Simulation summary

ScPdGa4 [No. 63]
functional: r2SCAN
modulus of rigidity: 37.8 GPa
elastic modulus (E): 101 GPa

Na2HfF6 (sodium hexafluorohafnate) [No. 146]
functional: HSE06
theoretical energy gap: 9.32 eV

Y2NiIr6 [R-3m]
functional: r2SCAN
modulus of rigidity: 88 GPa
elastic modulus (E): 234 GPa

LiCaCo2B2 [No. 65]
functional: r2SCAN
ΔHf: -0.07 eV atom⁻¹

Y6CoTe2 [No. 38], NSP calculation
functional: r2SCAN
ρ: 5.85 g/cm3
atomisation energy per atom: 4.48 eV atom⁻¹
total DOS at the Fermi energy: 1.10 per eV per atom

Tl3MnFeS4 [P1]
functional: r2SCAN
ΔHf: -0.63 eV atom⁻¹

TiBe [Pm-3m]
functional: r²SCAN+rVV10
cell volume per atom: 12.5 A^3/atom

FeThI4Br2 [No. 12]
functional: r²SCAN+U
ΔHf: -1.17 eV atom⁻¹

Li2CaSi [No. 194]
functional: r2SCAN
total magnetic moment per atom: 0.00 μ_B/atom

Mg2Zn3Ga [No. 194]
functional: r2SCAN
theoretical energy gap: 0.00 eV

U2Mo [No. 69]
functional: r2SCAN
compression modulus: 177 GPa

NaBiO2 [No. 6]
functional: HSE06
theoretical energy gap: 0.64 eV

Cr2TeO6 [No. 136]
functional: r²SCAN+rVV10
ΔHf: -1.95 eV atom⁻¹

ordered ZnTe0.25S0.75 [No. 121]
functional: HSEsol
total magnetic moment per atom: 0.00 μ_B/atom

CsGeF5 [No. 190]
functional: PBE
ΔHf: -2.63 eV atom⁻¹

MgCrN2 [No. 166]
functional: r2SCAN
ρ: 4.71 g/cm3
atomisation energy per atom: 4.53 eV atom⁻¹
total DOS at the Fermi energy: 0.69 per eV per atom